Calculated properties

We ran r2SCAN meta-GGA on hexagonal SnGe (P6_3mc) and found that its ρ_calc is 5.530 g cm⁻³, its avg. NN distance r_NN is 2.649 angstrom, its cell parameter a is 4.317 angstrom, its lattice constant c is 7.119 angstrom and its mean distance between the tin site and the 4 closest atoms is 2.652 angstrom.